[hybrid DFT (HSE06)] a Ga dangling bond (backed by three N) with added NH2 near the interface of SiO2 on the polar faces of GaN, 0.7 Å into the GaN from interface 1, the Ga face, (0001), of GaN against SiO2 (remark: one site in one model; the site was built around H, so may be tight; a lower structure may be missing; the passivant also bonds to other atoms; its depth differs with its charge; not checked against measurements): reaction energy for passivation exchanging atoms with gas-phase N₂ and H₂, Fermi level at mid-gap of GaN, exothermic negative = -1.17 eV, passivation ΔE (exothermic negative) for reaction with NH₃ giving off 1/2 H₂, Fermi level at gap center of GaN = -0.06 eV